DFT results

Q: What does r2SCAN give for a Zn atom (bonded to 4 O; 3.27 Å from the defect) at an O vacancy holding one H (charge +1; as H on metal; the missing O was bonded to 1 In and 2 Ga; nearest metals In at 1.9 Å, Ga at 2.4 Å, Ga at 2.7 Å, Zn at 3.2 Å and Zn at 3.3 Å) in amorphous In-Ga-Zn-O (In:Ga:Zn = 2:1:1) (remark: not checked against measurements; a learned potential made the glass; without the cell's charged background, about 0.2 eV higher per unit of positive charge; with the core hole its sign may differ)?
A: The initial-state ΔBE(Zn 1s) vs. the Zn mean in the defect-free film is 0.05 eV and the initial-state zinc 1s core-electron binding energy minus that of the same atom without the defect is -0.03 eV.

Q: What does r2SCAN give for a Zn atom (bonded to 4 O; 3.87 Å from the defect) (the higher in shift of 2 such) at an O vacancy holding two H (charge 0; as two H on metals; the missing O was bonded to 1 Ga and 2 Zn; nearest metals Zn at 1.8 Å, Zn at 1.9 Å, Ga at 2.4 Å, Zn at 3.3 Å and Ga at 3.3 Å) in amorphous In-Ga-Zn-O (In:Ga:Zn = 1:1:4) (remark: not checked against measurements; a learned potential made the glass; with the core hole its sign may differ)?
A: The initial-state ΔBE(Zn 1s) vs. the Zn mean in the defect-free film is -0.05 eV and the initial-state zinc 1s core-electron binding energy minus that of the same atom without the defect is 0.04 eV.

Task: estimate the r2SCAN result for a Zn atom (bonded to 4 O; 2.75 Å from the defect) at interstitial H (charge -1; as a hydroxyl; nearest metals Zn at 2.5 Å, Zn at 2.5 Å, Zn at 2.6 Å, In at 2.6 Å and In at 2.6 Å) in amorphous In-Zn-O with In:Zn = 1:1 (remark: not checked against measurements; a learned potential made the glass; metals trap two of the electrons, and in HSE06 such forms are almost never as stable as charge +1; without the cell's charged background, about 0.2 eV higher per unit of positive charge; with the core hole its sign may differ).
Answer: initial-state ΔBE(Zn 1s) vs. the Zn mean in the defect-free film 0.52 eV and initial-state zinc 1s core-electron binding energy minus that of the same atom without the defect -0.33 eV

Q: What does r2SCAN give for a Zn atom (bonded to 4 O; 2.91 Å from the defect) at interstitial H (charge -1; as H on metal; nearest metals In at 1.9 Å, In at 2.0 Å, In at 2.2 Å, Zn at 2.9 Å and In at 3.5 Å) in amorphous In-Ga-Zn-O (In:Ga:Zn = 5:1:6) (remark: not checked against measurements; a learned potential made the glass; usually not the lowest form at this charge; includes a lasting rearrangement of the glass; without the cell's charged background, about 0.2 eV higher per unit of positive charge; with the core hole its sign may differ)?
A: The initial-state ΔBE(Zn 1s) vs. the Zn mean in the defect-free film is -0.38 eV and the initial-state zinc 1s core-electron binding energy minus that of the same atom without the defect is 0.15 eV.

Task: estimate the r2SCAN result for a Zn atom (bonded to 5 O; 2.73 Å from the defect) at an O vacancy holding two H (charge +2; as one H on metal and a hydroxyl; the missing O was bonded to 1 In and 3 Zn; nearest metals Zn at 1.9 Å, Zn at 1.9 Å, In at 2.4 Å, Zn at 2.5 Å and Zn at 3.0 Å) in amorphous In-Zn oxide (In:Zn = 1:3) (remark: not checked against measurements; a learned potential made the glass; without the cell's charged background, about 0.2 eV higher per unit of positive charge; with the core hole its sign may differ).
Answer: initial-state ΔBE(Zn 1s) vs. the Zn mean in the defect-free film 0.12 eV and initial-state zinc 1s core-electron binding energy minus that of the same atom without the defect 0.33 eV

Task: estimate the r2SCAN result for a Zn atom (neighbours O at 1.94, 2.06 and 2.12 Å; H at 1.54 Å; nearest metal Zn at 2.95 Å; 1.54 Å from the defect) at interstitial H (charge -1; as H on metal; nearest metals Zn at 1.5 Å, Zn at 1.9 Å, Zn at 2.3 Å, In at 2.7 Å and Zn at 3.3 Å) in amorphous In-Ga-Zn-O (In:Ga:Zn = 2:1:2) (remark: not checked against measurements; a learned potential made the glass; usually not the lowest form at this charge; includes a lasting rearrangement of the glass; without the cell's charged background, about 0.2 eV higher per unit of positive charge; with the core hole its sign may differ).
Answer: initial-state ΔBE(Zn 1s) vs. the Zn mean in the defect-free film 0.52 eV and initial-state zinc 1s core-electron binding energy minus that of the same atom without the defect 0.01 eV

Q: What does r2SCAN give for a Zn atom (bonded to 5 O; to 4 O without the defect; 2.89 Å from the defect) at interstitial H (charge +1; as a hydroxyl; nearest metals Zn at 2.5 Å, In at 2.6 Å, Zn at 2.6 Å, Ga at 2.7 Å and Zn at 2.9 Å) in amorphous InGaZnO4 of low density (5.53 g/cm³) (remark: not checked against measurements; a learned potential made the glass; the structure isn't a minimum in HSE06; includes a lasting rearrangement of the glass; without the cell's charged background, about 0.2 eV higher per unit of positive charge; with the core hole its sign may differ)?
A: The initial-state ΔBE(Zn 1s) vs. the Zn mean in the defect-free film is 0.19 eV and the initial-state zinc 1s core-electron binding energy minus that of the same atom without the defect is 0.18 eV.

Q: What does r2SCAN give for a Zn atom (neighbours O at 1.88, 1.92, 1.97 and 2.00 Å; nearest metal Ga at 3.00 Å; 2.52 Å from the defect) at interstitial H (charge +1; as a hydroxyl; nearest metals Ga at 2.5 Å, Ga at 2.5 Å, Zn at 2.5 Å, Zn at 2.5 Å and Ga at 2.6 Å) in amorphous Ga-Zn-O with Ga:Zn = 5:1 (remark: not checked against measurements; a learned potential made the glass; includes a lasting rearrangement of the glass; without the cell's charged background, about 0.2 eV higher per unit of positive charge; with the core hole its sign may differ)?
A: The initial-state ΔBE(Zn 1s) vs. the Zn mean in the defect-free film is -0.47 eV and the initial-state zinc 1s core-electron binding energy minus that of the same atom without the defect is -0.57 eV.

Task: estimate the r2SCAN result for a Zn atom (bonded to 4 O; 3.64 Å from the defect) at an O vacancy holding one H (charge -1; as H on metal; the missing O was bonded to 1 In, 1 Ga and 2 Zn; nearest metals Ga at 1.5 Å, Zn at 1.9 Å, Zn at 2.6 Å, In at 2.7 Å and Ga at 3.6 Å) in amorphous In-Ga-Zn oxide (In:Ga:Zn = 1:3:2) (remark: not checked against measurements; a learned potential made the glass; it may ionize in a larger cell; metals trap two of the electrons, and in HSE06 such forms are almost never as stable as charge +1; without the cell's charged background, about 0.2 eV higher per unit of positive charge; with the core hole its sign may differ).
Answer: initial-state ΔBE(Zn 1s) vs. the Zn mean in the defect-free film 0.48 eV and initial-state zinc 1s core-electron binding energy minus that of the same atom without the defect 0.60 eV

Task: estimate the r2SCAN result for a Zn atom (bonded to 4 O; 2.89 Å from the defect) at interstitial H (charge -1; as H on metal; nearest metals Ga at 1.6 Å, In at 2.4 Å, Zn at 2.9 Å, Ga at 2.9 Å and Ga at 3.0 Å) in amorphous In-Ga-Zn-O (In:Ga:Zn = 1:3:6) (remark: not checked against measurements; a learned potential made the glass; usually not the lowest form at this charge; without the cell's charged background, about 0.2 eV higher per unit of positive charge; with the core hole its sign may differ).
Answer: initial-state ΔBE(Zn 1s) vs. the Zn mean in the defect-free film -0.62 eV and initial-state zinc 1s core-electron binding energy minus that of the same atom without the defect 0.11 eV

Q: What does r2SCAN give for a Zn atom (bonded to 5 O; 2.86 Å from the defect) at an O vacancy (charge 0; the missing O was bonded to 4 In; nearest metals In at 1.7 Å, In at 1.8 Å, In at 2.5 Å, Zn at 2.9 Å and In at 2.9 Å) in amorphous In-Zn-O with In:Zn = 1:2 (remark: not checked against measurements; a learned potential made the glass; includes a lasting rearrangement of the glass; with the core hole its sign may differ)?
A: The initial-state ΔBE(Zn 1s) vs. the Zn mean in the defect-free film is -0.05 eV and the initial-state zinc 1s core-electron binding energy minus that of the same atom without the defect is 0.08 eV.

Task: estimate the r2SCAN result for a Zn atom (bonded to 4 O; 3.62 Å from the defect) at an O vacancy (charge +2; the missing O was bonded to 3 In and 1 Ga; nearest metals Ga at 2.1 Å, In at 2.5 Å, In at 2.5 Å, In at 2.7 Å and In at 3.3 Å) in amorphous In-Ga-Zn-O (In:Ga:Zn = 3:1:1) (remark: not checked against measurements; a learned potential made the glass; without the cell's charged background, about 0.2 eV higher per unit of positive charge; with the core hole its sign may differ).
Answer: initial-state ΔBE(Zn 1s) vs. the Zn mean in the defect-free film 0.12 eV and initial-state zinc 1s core-electron binding energy minus that of the same atom without the defect 0.24 eV

Task: estimate the r2SCAN result for a Zn atom (bonded to 4 O; 2.46 Å from the defect) at interstitial H (charge +1; as a hydroxyl; nearest metals Zn at 2.3 Å, Zn at 2.5 Å, Zn at 2.5 Å, In at 2.6 Å and In at 2.7 Å) in amorphous In-Ga-Zn-O (In:Ga:Zn = 3:1:2) (remark: not checked against measurements; a learned potential made the glass; without the cell's charged background, about 0.2 eV higher per unit of positive charge; with the core hole its sign may differ).
Answer: initial-state ΔBE(Zn 1s) vs. the Zn mean in the defect-free film 0.00 eV and initial-state zinc 1s core-electron binding energy minus that of the same atom without the defect -0.11 eV

Task: estimate the r2SCAN result for a Zn atom (bonded to 4 O; 2.41 Å from the defect) at interstitial H (charge -1; as a hydroxyl; nearest metals Zn at 2.4 Å, Ga at 2.5 Å, In at 2.5 Å, In at 3.0 Å and Ga at 3.2 Å) in amorphous In-Ga-Zn-O (In:Ga:Zn = 2:2:1) (remark: not checked against measurements; a learned potential made the glass; it may ionize in a larger cell; metals trap two of the electrons, and in HSE06 such forms are almost never as stable as charge +1; without the cell's charged background, about 0.2 eV higher per unit of positive charge; with the core hole its sign may differ).
Answer: initial-state ΔBE(Zn 1s) vs. the Zn mean in the defect-free film -0.43 eV and initial-state zinc 1s core-electron binding energy minus that of the same atom without the defect 0.03 eV

Q: What does r2SCAN give for a Zn atom (bonded to 4 O; 2.57 Å from the defect) at interstitial H (charge -1; as a hydroxyl; nearest metals Zn at 2.5 Å, Zn at 2.6 Å, Zn at 2.6 Å, In at 2.9 Å and In at 2.9 Å) in amorphous In-Ga-Zn-O (In:Ga:Zn = 5:1:3) (remark: not checked against measurements; a learned potential made the glass; metals trap two of the electrons, and in HSE06 such forms are almost never as stable as charge +1; includes a lasting rearrangement of the glass; without the cell's charged background, about 0.2 eV higher per unit of positive charge; with the core hole its sign may differ)?
A: The initial-state ΔBE(Zn 1s) vs. the Zn mean in the defect-free film is 0.03 eV and the initial-state zinc 1s core-electron binding energy minus that of the same atom without the defect is -0.53 eV.

Task: estimate the r2SCAN result for a Zn atom (bonded to 4 O; to 5 O without the defect; 2.41 Å from the defect) at an O vacancy holding two H (charge +2; as one H on metal and a hydroxyl; the missing O was bonded to 1 In and 3 Zn; nearest metals Zn at 2.0 Å, Zn at 2.0 Å, In at 2.1 Å, Zn at 2.4 Å and Zn at 3.6 Å) in amorphous In-Ga-Zn oxide (In:Ga:Zn = 1:1:2) (remark: not checked against measurements; a learned potential made the glass; without the cell's charged background, about 0.2 eV higher per unit of positive charge; with the core hole its sign may differ).
Answer: initial-state ΔBE(Zn 1s) vs. the Zn mean in the defect-free film 0.65 eV and initial-state zinc 1s core-electron binding energy minus that of the same atom without the defect 0.58 eV